Computed values

BaAuP (space group Cmcm); r2SCAN+rVV10; elastic shear modulus: 21.7 GPa; Young's modulus E: 55.8 GPa; Poisson's ratio: 0.29; calculated density: 7.43 g/cm^3; hydrostatic bulk modulus: 42.2 GPa; universal anisotropy index (5G_V/GR + KV/KR − 6): 1.8
Co3Ni (space group #166); DFT-r2SCAN; elastic shear modulus: 103 GPa; Young's modulus E: 267 GPa; Poisson's ratio: 0.30; calculated density: 9.15 g/cm^3; hydrostatic bulk modulus: 219 GPa; universal anisotropy index (5G_V/GR + KV/KR − 6): 1.4
Sc3O (space group #182); DFT-r2SCAN; elastic shear modulus: 51.0 GPa; Young's modulus E: 129 GPa; Poisson's ratio: 0.26; calculated density: 3.53 g/cm^3; hydrostatic bulk modulus: 90.9 GPa; universal anisotropy index (5G_V/GR + KV/KR − 6): 0.13
Sc4AsP3 (space group #65); DFT-r2SCAN; elastic shear modulus: 67.3 GPa; Young's modulus E: 165 GPa; Poisson's ratio: 0.22; calculated density: 3.75 g/cm^3; hydrostatic bulk modulus: 99.5 GPa; universal anisotropy index (5G_V/GR + KV/KR − 6): 0.31
CaYGa2Al2 (space group #164); DFT-r2SCAN; elastic shear modulus: 44.9 GPa; Young's modulus E: 108 GPa; Poisson's ratio: 0.20; calculated density: 3.93 g/cm^3; hydrostatic bulk modulus: 55.4 GPa; universal anisotropy index (5G_V/GR + KV/KR − 6): 0.68
BaMgAlSn2 (space group #119); DFT-r2SCAN; elastic shear modulus: 17.5 GPa; Young's modulus E: 46.1 GPa; Poisson's ratio: 0.32; calculated density: 4.97 g/cm^3; hydrostatic bulk modulus: 41.9 GPa; universal anisotropy index (5G_V/GR + KV/KR − 6): 0.39
Cu3MnS4 (space group #215); DFT-r2SCAN; elastic shear modulus: 23.7 GPa; Young's modulus E: 60.3 GPa; Poisson's ratio: 0.27; calculated density: 3.94 g/cm^3; hydrostatic bulk modulus: 44.1 GPa; universal anisotropy index (5G_V/GR + KV/KR − 6): 0.37
Ir2AgGa2 (space group #127); DFT-r2SCAN; elastic shear modulus: 53.2 GPa; Young's modulus E: 146 GPa; Poisson's ratio: 0.37; calculated density: 13.8 g/cm^3; hydrostatic bulk modulus: 193 GPa; universal anisotropy index (5G_V/GR + KV/KR − 6): 0.79